First-principles data

## wurtzite cadmium telluride (#186), wurtzite input cell
r2SCAN meta-GGA results
length of lattice vector a: 4.632 angstrom
lattice parameter c: 7.597 angstrom
density: 5.647 g/cm^3
mean nearest-neighbour distance: 2.839 angstrom
minimum distance from Cd to any other atom: 2.839 angstrom
experiment: a = 4.57, c = 7.47 Å (hexagonal), density 5.9 g/cm³ (wurtzite, 300 K)